Simulation summary

r²SCAN+U run on KWO₈P₂ [P2₁/c, No. 14] finished: total magnetic moment per atom = 0.08 Bohr magnetons per atom
r²SCAN run on Sc₄O₃N [Pm-3m, No. 221] finished: bulk elastic modulus = 200 GPa
r²SCAN+rVV10 shifted to the HSE06 gap run on C₂₆H₃₁NO₃ [P1, No. 1] finished: direct absorption onset at α = 1 μm⁻¹ = 5.40 eV, calculated offset of the absorption onset above the band gap = 0.15 eV, direct absorption onset at α = 10 μm⁻¹ = 5.72 eV, α_direct at λ = 589 nm = 0.00 per μm, ideal PCE at 0.5 μm absorber thickness (direct transitions only) = 0.0 %
r²SCAN run on Mn4SiSb2 [I4/mcm] finished: average Bader charge of Mn = 0.55 e, average Bader charge of Si = -0.83 e, average Bader charge of Sb = -0.69 e
r²SCAN run on Ag3Zn4F12 [Im-3] finished: PDOS(EF) of silver 4d orbitals per eV per atom of Ag = 3.39, PDOS(EF) of zinc 3d orbitals per eV per atom of Zn = 0.032, PDOS(EF) of fluorine 2p orbitals per eV per atom of F = 0.34
r²SCAN run on Ga₂Ni₃Y [Cmmm, No. 65] finished: ε2 at 0.5 eV excluding the intraband (Drude) term = 79, ε2 at 0.75 eV excluding the intraband (Drude) term = 33, ε2 at 1 eV excluding the intraband (Drude) term = 23, ε2 at 1.25 eV excluding the intraband (Drude) term = 22, ε2 at 1.5 eV excluding the intraband (Drude) term = 17, ε2 at 2 eV excluding the intraband (Drude) term = 13
r²SCAN run on AgPd₁₀Mg₆ [P-31m, No. 162] finished: main component Vzz of the EFG tensor at Mg = 0.47 ×10²¹ V/m², Mg quadrupolar asymmetry parameter ηQ = 0.52, magnitude of the Mg quadrupole coupling constant = 2.24 MHz, highest Mg NQR frequency = 0.642 MHz
r²SCAN run on Co₂MgGe [Fm-3m, No. 225] finished: bare intraband plasma frequency ħω_p = 3.99 eV, position of the lowest plasmon resonance = 18.66 eV, total solar absorptance of an opaque surface = 47 %, daylight transmission at 10 nm thickness = 24 %, avg. Im ε_inter for λ from 800 to 2500 nm = 21